Q: What does LDA give for ZnAlBS4 (I-4)?
A: The hole mass (harmonic mean over directions) is 1.034 m_e, the shear modulus (Hill average) is 36.34 GPa, the Young's modulus (Hill average) is 93.14 GPa, the elastic constant C11 is 105.0 GPa and the elastic constant C12 is 38.10 GPa.

Q: What does PBEsol give for NaHClBr (Cm) (under biaxial strain of +1.5% in the (100) plane)?
A: The theoretical band gap is 4.6 eV.

Q: What does PBEsol give for Rb4TlBr5 (I4)?
A: The shear modulus (Hill average) is 7.00 GPa, the Young's modulus (Hill average) is 18.19 GPa, the elastic constant C11 is 31.88 GPa, the elastic constant C12 is 8.94 GPa, the elastic constant C13 is 4.60 GPa and the elastic constant C33 is 36.26 GPa.

Task: estimate the HSE06 result for trigonal BaSi2 (P-3m1) (-2.4% uniaxial strain along [11-20]).
Answer: density of states within about 0.2 eV of the Fermi level 0.224 states/eV per atom and mean Fermi velocity 6.211 10⁵ m/s

Q: What does HISS give for W3MoS3Se5 (P3m1)?
A: The theoretical band gap is 1.1 eV.

Task: estimate the AM05 result for PbSiCSn (R3m).
Answer: volume 22 Å³/atom

Task: estimate the PBEsol result for Zr4CN3 (R-3m) (6 GPa).
Answer: volume 12 Å³/atom

Q: What does PBEsol give for Ga2Al2P3Sb (Cmm2)?
A: The theoretical band gap is 0.5 eV.